Computed values

crystal & space group & functional & formation energy per atom [eV atom⁻¹] \\
\hline
ordered Ga0.75Al0.25P0.25Sb0.75 & Pmm2 & HSE06 & -0.3 \\